crystal & space group & theory & result & measured \\
\hline
AlN4Ta3 & P63/mmc & DFT-PBEsol & D_calc 12.96 g/cm3; energy above the convex hull of competing phases 126 meV/atom; density of states at the Fermi energy 0.05 per eV per atom & - \\
Pt2S6Ti & P-3m1 & r²SCAN+rVV10 & D_calc 6.07 g/cm3; energy above the convex hull of competing phases 7 meV/atom; cohesive energy 4.73 eV per atom & - \\
AgNb2Se4 & Pnnm & DFT-r2SCAN & D_calc 6.59 g/cm3; energy above the convex hull of competing phases 34 meV/atom; cohesive energy 4.52 eV per atom; density of states at the Fermi energy 0.50 per eV per atom & - \\
CuIr5La12O36 & P-1 & DFT-r2SCAN & D_calc 6.94 g/cm3; energy above the convex hull of competing phases 40 meV/atom; cohesive energy 5.91 eV per atom; density of states at the Fermi energy 0.19 per eV per atom & - \\
GaN2Sc & Pna21 & DFT-r2SCAN & D_calc 4.64 g/cm3; energy above the convex hull of competing phases 188 meV/atom; cohesive energy 5.34 eV per atom & - \\
Ca3Hf5N10Zr2 & C2/m & DFT-r2SCAN & D_calc 8.96 g/cm3; energy above the convex hull of competing phases 21 meV/atom; cohesive energy 6.72 eV per atom; density of states at the Fermi energy 0.19 per eV per atom & - \\
MgAl2Te4 & I-42m & r²SCAN+rVV10 & D_calc 4.37 g/cm3; energy above the convex hull of competing phases 17 meV/atom; cohesive energy 3.43 eV per atom & - \\
Au3Mg4Na3O12Sb2 & C2/m & DFT-r2SCAN & D_calc 6.90 g/cm3; cohesive energy 4.37 eV per atom & - \\
BrK2NO2 & Pbca & r²SCAN+rVV10 & D_calc 2.42 g/cm3; energy above the convex hull of competing phases 33 meV/atom; cohesive energy 3.63 eV per atom & - \\
PtP2 & Pnnm & DFT-r2SCAN & D_calc 8.86 g/cm3; cohesive energy 4.90 eV per atom & PtP2 (pyrite, Pa-3): density 9.25 g/cm³ \\
AlLaO6Te & P-31c & r²SCAN+rVV10 & D_calc 5.59 g/cm3; energy above the convex hull of competing phases -18 meV/atom; cohesive energy 5.71 eV per atom & - \\
In5Pt3 & P4/nmm & DFT-r2SCAN & D_calc 11.54 g/cm3; energy above the convex hull of competing phases 34 meV/atom; cohesive energy 4.21 eV per atom; density of states at the Fermi energy 0.36 per eV per atom & - \\
HO2Y & P21/m & DFT-r2SCAN & D_calc 4.58 g/cm3; energy above the convex hull of competing phases -25 meV/atom; cohesive energy 5.90 eV per atom & - \\
CaO28Si8TcY6 & P1 & DFT-r2SCAN & D_calc 4.03 g/cm3; energy above the convex hull of competing phases 40 meV/atom; cohesive energy 6.69 eV per atom & - \\
Bi2MgTiO6 & R3 & DFT-r2SCAN & D_calc 7.72 g/cm3; energy above the convex hull of competing phases 14 meV/atom; cohesive energy 5.05 eV per atom & - \\
Mg5O4Te & P-421m & DFT-r2SCAN & D_calc 3.19 g/cm3; energy above the convex hull of competing phases 236 meV/atom; cohesive energy 4.57 eV per atom & - \\